compound  symmetry  system  theory  remark  result
2H-BaNiO3  P63/mmc  (11-20) surface, 11.2 Å film  vdW-DF2  -  conduction band minimum below the vacuum level 4.38 eV
tetragonal LaCaBa  No. 129  (100) slab, film thickness 3.9 Å  HSE06 hybrid DFT  doubtful: a label or description may not fit the structure that was computed  near-Fermi-level density of states (DOS, window half-width ≈ 0.2 eV) 1.391 states/eV per atom
rhombohedral lithium azide  No. 166  nitrogen-site carbon (1-fold site), 1 out of 24  r2SCAN meta-GGA  -  total spin moment ms of the cell 1 μB; highest spin moment of any atom 0.394 μB
cubic Ti3ScSr4O12  No. 229  -  r2SCAN meta-GGA  -  cell parameter a 7.926 Å